First-principles data

Task: estimate the r2SCAN result for Zr2CoAu (space group P4/mmm).
Answer: mean Bader charge on zirconium atoms 1.39 e, mean Bader charge on cobalt atoms -1.31 e and mean Bader charge on gold atoms -1.47 e

Q: What does r2SCAN give for Sn$_3$Mo$_4$Ti$_2$C$_3$ (space group C2/c)?
A: The worst-axis ρ$_{0λ}$ is 23.6 ×10⁻¹⁶ Ω m².